Simulation summary

compound	space group	theory	result
Ag2YSi2	I4/mmm, tetragonal	r²SCAN	formation energy per atom -0.4 eV/atom
Ba3Br2Cl4	Amm2, orthorhombic	r²SCAN	effective mass of electrons 0.64 m₀